Simulation summary

## amorphous Al63Si37 oxynitride with 11% N
r2SCAN+rVV10 results
remark: a learned potential made the glass
electronic dielectric constant: 2.78
static dielectric constant: 8.12

## a-SnO2–In2O3 (76.5 mol% SnO2, 23.5 mol% In2O3)
r2SCAN+rVV10 results
remark: a learned potential made the glass
electronic dielectric constant: 4.42
static dielectric constant: 16.2